First-principles data

one W adatom on the Au(111) surface biaxially compressed by 3% was studied in r2SCAN+rVV10 (remark: a lower site may have been missed; the adatom is metastable, as it's lower once it enters or rearranges the surface), where its adatom–Au bond length (shortest) at the most stable site equals 2.60 angstrom, its vertical adatom height in the most favourable adsorption site, referenced to the clean surface's outermost atom equals 1.92 angstrom, its Bader charge q in the most favorable site equals 0.71 e and its absolute Hirshfeld spin moment of the adatom at its most stable site equals 3.54 μ_B.